Simulation summary

r²SCAN predicts that 2D SnSe (monolayer, SnS prototype) (biaxially strained by -2%, initialized in a polar state and then relaxed) (remark: not checked against measurements) has an armchair-direction cell parameter of 4.516 Å, a zigzag lattice constant of 4.075 Å, a thickness from atomic positions (z_max − z_min) of 2.99 Å, a ferroelectric displacement of the metal atoms in the armchair direction of 0.376 Å, an in-plane component of the 2D polarization of 331 pC/m and an effective charge per metal atom averaged over the polar displacement of 5.1 e.

r²SCAN predicts that 2D GeSe (monolayer, SnS prototype) (uniaxial strain ε = +4% (armchair), other in-plane axis fixed, optimized from a polar initial guess) (remark: not checked against measurements) has an armchair-direction cell parameter of 4.943 Å, a zigzag lattice constant of 3.753 Å, a thickness from atomic positions (z_max − z_min) of 2.62 Å, a ferroelectric displacement of the metal atoms in the armchair direction of 0.746 Å, an in-plane component of the 2D polarization of 525 pC/m and an effective charge per metal atom averaged over the polar displacement of 4.1 e.